DFT results

Pnnm CaCl2(010) on Cm B4C(010), fit 2 | r2SCAN+rVV10 | shortest film–substrate distance: 1.82 angstrom | interface dipole: 0.652 eV